Simulation summary

wurtzite aluminum nitride (space group No. 186), interstitial nickel atom (Niᵢ), defect conc. 1E20/cm3, q = +2, 2 unpaired e⁻, excl. free-carrier scattering
functional: HSE06 (partly with r2SCAN force constants) + T-matrix and Boltzmann transport
remark: the same calculation in r2SCAN missed its lab check on dopants that give free carriers; the defect's scattering is probably a little low; leaves out scattering by the defect's spin or reorientation
mean phonon-defect scattering rate (2 THz): 0.78 ns⁻¹
mean phonon-defect scattering rate (3 THz): 4.9 ns⁻¹
mean phonon-defect scattering rate (4 THz): 21 ns⁻¹
mean phonon-defect scattering rate (6 THz): 180 ns⁻¹
mean phonon-defect scattering rate (8 THz): 120 ns⁻¹
mean phonon-defect scattering rate (12 THz): 150 ns⁻¹

4H-silicon carbide, cobalt on the silicon site (Co_Si), 4H polytype, Si(h) site, q = +1, no phonon-carrier scattering, defect concentration 1×10²⁰ cm⁻³
functional: HSE06 (partly with r2SCAN force constants) + T-matrix and Boltzmann transport
remark: the same calculation in r2SCAN missed its lab check on dopants that give free carriers; the defect's scattering is probably a little low; from a small supercell, whose images affect the defect strongly
mean phonon-defect scattering rate (2 THz): 0.15 ns⁻¹
mean phonon-defect scattering rate (3 THz): 0.87 ns⁻¹
mean phonon-defect scattering rate (4 THz): 3.7 ns⁻¹
mean phonon-defect scattering rate (6 THz): 94 ns⁻¹
mean phonon-defect scattering rate (8 THz): 120 ns⁻¹
mean phonon-defect scattering rate (12 THz): 79 ns⁻¹

bixbyite In2O3 (space group Ia-3), Rh on In's site, S6-symmetric In site, neutral, 1e20 defects/cm³
functional: HSE06 (partly with r2SCAN force constants) + T-matrix and Boltzmann transport
remark: the same calculation in r2SCAN missed its lab check
mean phonon-defect scattering rate (0.5 THz): 0.0084 ns⁻¹
mean phonon-defect scattering rate (1 THz): 0.11 ns⁻¹
mean phonon-defect scattering rate (1.5 THz): 0.48 ns⁻¹
mean phonon-defect scattering rate (2 THz): 1.5 ns⁻¹
mean phonon-defect scattering rate (3 THz): 18 ns⁻¹
mean phonon-defect scattering rate (4 THz): 27 ns⁻¹

diamond cubic silicon, yttrium substitutional (Y_Si), 1×10²⁰ cm⁻³ defects in the -1 charge state, Y displaced from the lattice site on relaxation, without phonon–carrier scattering
functional: PBEsol (partly with r2SCAN force constants) + T-matrix and Boltzmann transport
remark: the same calculation in r2SCAN missed its lab check on dopants that give free carriers; from a small supercell, whose images affect the defect strongly; rough, as it relaxed to another structure than r2SCAN's; that move may be an artifact of one k-point; rough, as its distortion may be an artifact of one k-point
mean phonon-defect scattering rate (1 THz): 1.6 ns⁻¹
mean phonon-defect scattering rate (1.5 THz): 280 ns⁻¹
mean phonon-defect scattering rate (2 THz): 57 ns⁻¹
mean phonon-defect scattering rate (3 THz): 250 ns⁻¹
mean phonon-defect scattering rate (4 THz): 180 ns⁻¹
mean phonon-defect scattering rate (6 THz): 180 ns⁻¹

diamond (carbon), fluorine substitutional (F_C), defect conc. 1E20/cm3, q = -1, 2 unpaired e⁻, excl. free-carrier scattering
functional: HSE06 (partly with r2SCAN force constants) + T-matrix and Boltzmann transport
remark: the same calculation in r2SCAN missed its lab check on dopants that give free carriers; leaves out scattering by the defect's spin or reorientation; from a small supercell, whose images affect the defect strongly
mean phonon-defect scattering rate (4 THz): 0.71 ns⁻¹
mean phonon-defect scattering rate (6 THz): 12 ns⁻¹
mean phonon-defect scattering rate (8 THz): 130 ns⁻¹
mean phonon-defect scattering rate (12 THz): 160 ns⁻¹
mean phonon-defect scattering rate (16 THz): 130 ns⁻¹
mean phonon-defect scattering rate (24 THz): 120 ns⁻¹

β-gallium oxide (space group No. 12), chromium on the gallium site (Cr_Ga), defect density 1e20 cm⁻³, oct. Ga site, charge state 0, 2S = 3
functional: PBEsol (partly with r2SCAN force constants) + T-matrix and Boltzmann transport
remark: the same calculation in r2SCAN missed its lab check; leaves out scattering by the defect's spin or reorientation; the longest shear waves are probably too slow
mean phonon-defect scattering rate (1 THz): 0.040 ns⁻¹

α-Al2O3 (space group R-3c), P on O's site, charge -1, no free-carrier scattering, 1e20 defects/cm³
functional: r2SCAN + T-matrix and Boltzmann transport
remark: this method missed its lab check on dopants that give free carriers; the defect's scattering is probably a little low
mean phonon-defect scattering rate (2 THz): 1.3 ns⁻¹
mean phonon-defect scattering rate (3 THz): 8.1 ns⁻¹
mean phonon-defect scattering rate (4 THz): 39 ns⁻¹
mean phonon-defect scattering rate (6 THz): 270 ns⁻¹
mean phonon-defect scattering rate (8 THz): 220 ns⁻¹
mean phonon-defect scattering rate (12 THz): 220 ns⁻¹

diamond-cubic germanium (space group No. 227), lead substitutional (Pb_Ge), 1 × 10²⁰ neutral defects per cubic centimeter
functional: HSE06 (partly with r2SCAN force constants) + T-matrix and Boltzmann transport
remark: the same calculation in r2SCAN missed its lab check
mean phonon-defect scattering rate (0.5 THz): 0.047 ns⁻¹
mean phonon-defect scattering rate (1 THz): 1.6 ns⁻¹
mean phonon-defect scattering rate (1.5 THz): 110 ns⁻¹
mean phonon-defect scattering rate (2 THz): 52 ns⁻¹
mean phonon-defect scattering rate (3 THz): 41 ns⁻¹
mean phonon-defect scattering rate (4 THz): 12 ns⁻¹